Computed values

AlAuSe2 (Pmn2_1), two-dimensional crystal, 3 layers / PBE+D3(BJ) / cleavage energy: 0.43 J m-2
Janus SSeSn, two-dimensional crystal, 1 layer / PBE+D3 / cleavage energy: 0.29 J m-2
STeW (P-3m1), two-dimensional crystal, 1 layer / rev-vdW-DF2 / cleavage energy: 0.38 J m-2
CdI2-type Se2Sn, two-dimensional crystal, 2 layers / r²SCAN+rVV10 / cleavage energy: 0.28 J m-2
ordered Hf0.25Zr0.5Ti0.25Se2 (P2/m), two-dimensional crystal, 2 layers / r²SCAN+D3(BJ) / cleavage energy: 0.37 J m-2
GeBi2Se2Te2 (R3m), sheet, 1 layer / rev-vdW-DF2 / cleavage energy: 0.41 J m-2
ordered BiSbSe1.5S0.5Te (Pm), two-dimensional crystal, 2 layers / PBE+D3(BJ) / cleavage energy: 0.41 J m-2
InTe (P6_3/mmc), two-dimensional crystal, 2 layers / PBE+D3(BJ) / cleavage energy: 0.30 J m-2
α-BrNZr, two-dimensional crystal, 3 layers / r²SCAN+D3(BJ) / cleavage energy: 0.24 J m-2
2H-SSeW, two-dimensional crystal, 2 layers / PET-OMat-S+D3(BJ) (machine-learned potential) / cleavage energy: 0.58 J m-2
ordered Hf0.75Zr0.25Se2 (C2/m), two-dimensional crystal, 2 layers / PET-OMat-S+D3(BJ) (machine-learned potential) / cleavage energy: 0.45 J m-2
graphite (C) (P63/mmc), sheet, 2 layers / rev-vdW-DF2 (remark: doubtful: differences from other cells or methods may come from unequal k-meshes, smearings or other settings) / cleavage energy: 0.42 J m-2
ordered W0.5Mo0.5Se2 (Pmmn), two-dimensional crystal, 2 layers / PET-MAD-S 1.6+D3(BJ) (machine-learned potential) / cleavage energy: 0.47 J m-2
As2SSe2 (Cm), sheet, 1 layer / MACE-MPA-0+D3(BJ) (machine-learned potential) / cleavage energy: 0.35 J m-2
CuO2Sn (P4mm), two-dimensional crystal, 2 layers / rev-vdW-DF2 / cleavage energy: 0.26 J m-2
brucite-type H2NiO2, two-dimensional crystal, 4 layers / r²SCAN+rVV10 / cleavage energy: 0.72 J m-2